DFT results

B1 Pd3 Y1 (space group P4mm, tetragonal) / r²SCAN / mean imaginary part of the interband dielectric function from 800 to 2500 nm 32
Ag1 Fe1 Pd4 (space group Pmmm, orthorhombic) / r²SCAN / mean imaginary part of the interband dielectric function from 800 to 2500 nm 40
CaLa2Sn9 (space group P4/mmm) / r²SCAN / mean imaginary part of the interband dielectric function from 800 to 2500 nm 58
Ni6 Ti5 Zn1 (space group Immm, orthorhombic) / r²SCAN / mean imaginary part of the interband dielectric function from 800 to 2500 nm 38
In1 Ru2 Sc8 (space group Imm2, orthorhombic) / r²SCAN / mean imaginary part of the interband dielectric function from 800 to 2500 nm 29
B2 Ga1 Hf2 Ir5 (space group P4/mbm, tetragonal) / r²SCAN / mean imaginary part of the interband dielectric function from 800 to 2500 nm 18
Ge3 Ir4 La2 Y1 (space group P-4m2, tetragonal) / r²SCAN / mean imaginary part of the interband dielectric function from 800 to 2500 nm 23
Dy1 Ru1 Si1 (space group Pnma, orthorhombic) / r²SCAN / mean imaginary part of the interband dielectric function from 800 to 2500 nm 27
Al2 Hf1 Ta1 (space group P4/mmm, tetragonal) / r²SCAN / mean imaginary part of the interband dielectric function from 800 to 2500 nm 30
Co4 Ge12 Ho7 In1 (space group P4/m, tetragonal) / r²SCAN / mean imaginary part of the interband dielectric function from 800 to 2500 nm 27
Ca1 Pd1 Pt1 Sr1 (space group Amm2, orthorhombic) / r²SCAN / mean imaginary part of the interband dielectric function from 800 to 2500 nm 27
ThReBr (space group P-3m1) / r2SCAN+rVV10 / mean imaginary part of the interband dielectric function from 800 to 2500 nm 10